Calculations on diindium triselenide (In2Se3) (space group Cm) (nonmagnetic calculation) with r2SCAN+rVV10 yield an E_form of -0.7 eV/atom. Experimentally, In2Se3 (hexagonal) has a formation enthalpy of -326 kJ/mol.

With r2SCAN meta-GGA, we obtain for Ta32CdBa7O88 (space group P312) an E_form of -3.2 eV/atom.

With r2SCAN+rVV10, we obtain for HgAu7 (space group Fm-3m) an E_form of 0.0 eV/atom.

Calculations on TiGdNaO4 (space group Pbcm) with r2SCAN+U+rVV10 yield an E_form of -3.2 eV/atom.

Calculations on Zn3CuCa (space group Cmcm) with r2SCAN+rVV10 yield an E_form of -0.2 eV/atom.

With r2SCAN meta-GGA, we obtain for monazite-type strontium chromate an E_form of -2.6 eV/atom. In the lab, it shows a formation enthalpy of -1435 kJ/mol (monoclinic).

With r2SCAN meta-GGA, we obtain for ZrHf2N4 (space group Fd-3m) an E_form of -1.8 eV/atom.

Calculations on Ca6ZrO8 (space group Fm-3m) with HSE06 hybrid DFT yield an E_form of -3.1 eV/atom.

Calculations on AlZnAsS (space group Pmn2_1) with r2SCAN meta-GGA yield an E_form of -0.8 eV/atom.

Calculations on indium(III) oxide (In2O3) (space group Pnma) with r2SCAN+rVV10 yield an E_form of -1.7 eV/atom. As measured, In2O3 (Ia-3) has a formation enthalpy of -221.3 kcal/mol (298 K).

With r2SCAN meta-GGA, we obtain for GaNdTe2 (space group P2_1/m) an E_form of -1.2 eV/atom.

With r2SCAN meta-GGA, we obtain for Hf7Sr2O16 (space group R-3) an E_form of -3.7 eV/atom.